CoNi [No. 51] (at 10 GPa) was studied in DFT-HSE06, where its net moment equals 1.3 μB per atom. In experiments on Co0.5Ni0.5 (alloy, fcc, Fm-3m) at ambient pressure, the saturation moment per atom is 1.173 μB (298 K).

LuSbO₃ [No. 160] was studied in PBEsol+D3(BJ), where its calculated band gap equals 2.9 eV.

HfSi₃C₄ [No. 38] was studied in DFT-PBEsol, where its volume equals 12 Å³ per atom.

Within r2SCAN+D3(BJ), VW3Se7Te [P3m1] is found to have a net moment of 0.1 μB per atom.

KBiSeTe [No. 160] was studied in DFT (LDA), where its energy of formation equals -0.8 eV per atom.

Within PET-MAD-S 1.6+D3(BJ) (machine-learned potential), ordered Bi₂Se₀.₅S₀.₅Te₂ [No. 12] (C2/m chemical order, 100% hetero-pairs) is found to have a volume of 32 Å³ per atom.

Within DFT-PBEsol, copper germanium telluride (Cu₂GeTe₃) [No. 8] is found to have a density of states within about 0.4 eV of the Fermi level of 0.408 states/eV per atom.

Within DFT-r2SCAN, BaSbO₃ [No. 221] (at 2 GPa) is found to have a density of states within about 0.2 eV of the Fermi level of 0.135 states/eV per atom, a shear modulus (Hill average) of 80.97 GPa, a Young's modulus (Hill average) of 206.5 GPa, an elastic constant C11 of 278.8 GPa, an elastic constant C12 of 90.20 GPa and an elastic constant C44 of 73.12 GPa.

Ti2CuAl4 [R-3m] was studied in DFT (LDA), where its density of states within about 0.2 eV of the Fermi level equals 0.706 states/eV per atom.

Within rev-vdW-DF2, Bi₃Se₃O₂ [No. 139] is found to have an energy of formation of -0.8 eV per atom.

barium monoxide (BaO) [No. 221] (in the SrO lattice) was studied in DFT-r2SCAN (remark: doubtful), where its mean electron mass equals 0.41 electron masses. As measured, unstrained BaO (phase not stated) has an electron mass of 0.59 m_e (600 K, Hall mobility).

Within PET-OMAD-S (machine-learned potential), ordered LiIn₀.₅Al₀.₅S₀.₅Se₁.₅ [No. 1] is found to have a shear modulus (Hill average) of 15.51 GPa, a Young's modulus (Hill average) of 40.79 GPa, a Poisson's ratio (Hill average) of 0.315, a longitudinal speed of sound in a polycrystal of 3.904 km/s, a transverse speed of sound in a polycrystal of 2.030 km/s and an elastic Debye temperature of 236.4 K.

Within HSE06+D3, carbon disulphide (CS₂) [No. 60] (at 2 GPa) is found to have a calculated band gap of 3.3 eV.

SrSnTeO6 [P312] was studied in DFT-PBEsol, where its elastic Debye temperature equals 393.6 K.

Within DFT-PBEsol, V₇Ni [No. 139] is found to have a volume of 13 Å³ per atom.

Within DFT-HSE06, Rh₃Te₄ [No. 12] is found to have a density of states within about 0.2 eV of the Fermi level of 0.277 states/eV per atom.